Calculated properties

Crystal  Space group  System  Theory  Remark  Defect formation energy [eV]
In3CuAg4  P3m1  V_In⁰ defect (site 2 of 3), pure-element reservoirs, 32-atom supercell  r²SCAN  doubtful: the cells may differ in a second way, such as a distortion that only some of them made, so their differences needn't come from the stated change  0.27
SnGe2Te3  P3m1  V_Ge⁰ defect (site 1 of 2), pure-element reservoirs, 24-atom supercell  rVV10  doubtful  0.77
MgZr3  P4/mmm  neutral Zr vacancy (next to 12 Zr), 36-atom cell, Mg-rich  r²SCAN  -  2.91
NbTa3C2N2  P3m1  V_N⁰ defect (next to 4 Ta), pure-element reservoirs, 32-atom supercell  MS-B86bl  -  1.65
Sn2NaKCl6  R3  Na_Sn⁰ defect (3-fold site), pure-element reservoirs, 30-atom supercell  HSE  doubtful: it includes the strain energy of another functional's geometry  -1.23
Pb7Se3Te4  Cm  Te_Pb⁰ defect (site 7 of 7), pure-element reservoirs, 42-atom supercell  LDA  doubtful: it includes the strain energy of another functional's geometry  1.79
Rb4KF5  Immm  neutral F vacancy (site 2 of 3), 30-atom cell, from the pure elements  r²SCAN  -  6.44
Ga3BP4  Amm2  B_i⁰ defect, pure-element reservoirs, 32-atom supercell  PBEsol+D3  doubtful: it includes the strain energy of another functional's geometry  1.44
V14MoIr  P4/mmm  neutral V vacancy (site 3 of 5), 32-atom cell, from the pure elements  r²SCAN  -  2.27
AlGa5P5Sb  Pmm2  V_P⁰ defect (site 4 of 5), pure-element reservoirs, 24-atom supercell  r2SCAN+D4  -  3.11
Zn5Cd3Se8  Pmm2  Zn_Cd⁰ defect (site 2 of 3), pure-element reservoirs, 32-atom supercell  r2SCAN+D4  -  -0.20
ZrHf3Sb2As2  P3m1  V_As⁰ defect (next to 3 Hf and 3 Zr), pure-element reservoirs, 32-atom supercell  PET-OMat-S (machine-learned potential)  -  3.77
Al2Ga2N3As  P1  V_Al⁰ defect (site 2 of 4), pure-element reservoirs, 32-atom supercell  r²SCAN  -  5.16
HgZn2S3  R3  neutral Zn vacancy (site 2 of 2), 24-atom cell, from the pure elements  GGA-PBEsol  -  3.62
Pd3SbO8  R-3m  He_i⁰ defect, pure-element reservoirs, 24-atom supercell  MACE-MPA-0 (machine-learned potential)  -  0.16
Ti3NbO8  Pmm2  Ti_i⁰ defect, pure-element reservoirs, 24-atom supercell  rev-vdW-DF2  doubtful: it includes the strain energy of another functional's geometry  1.42